Zn3WN4 in I-42m, #121 by HSE06+BSE -> refractive index at 589 nm including excitonic effects 2.687